{"compound": "Ti₂AuAl₂", "space_group": "P4/mbm", "method": "r²SCAN", "plasma frequency [eV]": 2.37, "rms Fermi velocity [×10⁵ m/s]": 3.32, "resistivity times mean free path [×10⁻¹⁶ Ω m²]": 29.5, "lowest plasma frequency [eV]": 1.81, "highest plasma frequency [eV]": 3.20, "resistivity times mean free path along best axis [×10⁻¹⁶ Ω m²]": 16.2}
{"compound": "ordered W₀.₅Mo₀.₅TeS", "space_group": "P-6m2", "method": "r²SCAN+rVV10", "plasma frequency [eV]": 0.42, "rms Fermi velocity [×10⁵ m/s]": 1.73, "resistivity times mean free path [×10⁻¹⁶ Ω m²]": 546, "lowest plasma frequency [eV]": 0.01, "highest plasma frequency [eV]": 0.51, "resistivity times mean free path along best axis [×10⁻¹⁶ Ω m²]": 364}
{"compound": "HfZr₂Mn₉", "space_group": "P3m1", "method": "r²SCAN", "plasma frequency [eV]": 0.93, "rms Fermi velocity [×10⁵ m/s]": 0.88, "resistivity times mean free path [×10⁻¹⁶ Ω m²]": 55.4, "lowest plasma frequency [eV]": 0.88, "highest plasma frequency [eV]": 1.01, "resistivity times mean free path along best axis [×10⁻¹⁶ Ω m²]": 48.6}
{"compound": "Ni₄ZnGa", "space_group": "C2/m", "method": "r²SCAN", "plasma frequency [eV]": 5.22, "rms Fermi velocity [×10⁵ m/s]": 4.32, "resistivity times mean free path [×10⁻¹⁶ Ω m²]": 8.13, "lowest plasma frequency [eV]": 4.90, "highest plasma frequency [eV]": 5.39, "resistivity times mean free path along best axis [×10⁻¹⁶ Ω m²]": 7.23}
{"compound": "Pd3Ag6Au2", "space_group": "P-1", "method": "r²SCAN", "plasma frequency [eV]": 5.93, "rms Fermi velocity [×10⁵ m/s]": 9.32, "resistivity times mean free path [×10⁻¹⁶ Ω m²]": 13.5, "lowest plasma frequency [eV]": 5.17, "highest plasma frequency [eV]": 6.35, "resistivity times mean free path along best axis [×10⁻¹⁶ Ω m²]": 11.9}
{"compound": "ScPdP", "space_group": "P21/m", "method": "r²SCAN", "plasma frequency [eV]": 1.18, "rms Fermi velocity [×10⁵ m/s]": 2.38, "resistivity times mean free path [×10⁻¹⁶ Ω m²]": 93.7, "lowest plasma frequency [eV]": 0.87, "highest plasma frequency [eV]": 1.36, "resistivity times mean free path along best axis [×10⁻¹⁶ Ω m²]": 66.5}
{"compound": "InGa₃Sn₃", "space_group": "R-3", "method": "r²SCAN", "plasma frequency [eV]": 5.61, "rms Fermi velocity [×10⁵ m/s]": 8.19, "resistivity times mean free path [×10⁻¹⁶ Ω m²]": 14.0, "lowest plasma frequency [eV]": 5.41, "highest plasma frequency [eV]": 5.70, "resistivity times mean free path along best axis [×10⁻¹⁶ Ω m²]": 13.6}
{"compound": "Zr₃TaRu₄", "space_group": "Pmmm", "method": "r²SCAN", "plasma frequency [eV]": 4.55, "rms Fermi velocity [×10⁵ m/s]": 5.31, "resistivity times mean free path [×10⁻¹⁶ Ω m²]": 14.1, "lowest plasma frequency [eV]": 3.96, "highest plasma frequency [eV]": 4.89, "resistivity times mean free path along best axis [×10⁻¹⁶ Ω m²]": 12.6}